First-principles data

According to r2SCAN meta-GGA, beta-ZrSi has a phonon cutoff energy of 52 meV.